| compound | symmetry | case | functional | remark | conduction band minimum below the vacuum level [eV] |
|---|---|---|---|---|---|
| ScCsS2 | #160 | (11-20) face, 5.7 Å film | HISS | - | 1.5 |
| orthorhombic BeSiN2 | - | (010) face, 5.7 Å film | HSE12s | - | 2.0 |
| RhClI2 | #12 | 2D form, 1 layer | rVV10 | - | 4.7 |
| CsBH4 | #216 | (001) face, 10.8 Å film | HISS | - | 0.6 |
| Zn2Hg2MgTe5 | #160 | (11-20) face, 6.7 Å film | MS0 | - | 3.8 |
| PdLa2O2 | #139 | (100) face, 7.9 Å film | PBEsol | - | 2.5 |
| CaY2Se4 | Imma | (110) surface, 14.5 Å film | WC | - | 3.8 |
| AlBN2 | R3m | (11-20) surface, 4.3 Å film | vdW-DF-cx | - | 3.9 |
| Tl2HSBr | #11 | (100) face, 6.0 Å film | HSEsol | - | 2.5 |
| SiSbSe3 | #148 | 2D form, 1 layer | r²SCAN+D3(BJ) | - | 4.1 |
| ordered Cd0.5Zn0.5O | #33 | (100) face, 5.9 Å film | HISS | - | 3.9 |
| MgCdSSe | Cm | (010) surface, 10.4 Å film | LDA | - | 4.2 |
| PbSnSTe | Cm | (010) surface, 8.6 Å film | HSE06 | - | 3.5 |
| Cd4HgSe5 | R3m | (11-20) surface, 4.3 Å film | r²SCAN | - | 3.8 |
| GaSe | - | 2D form | HSE06 | - | 3.3 |
| PtVSe4 | - | 2D form | GAM | doubtful | 4.5 |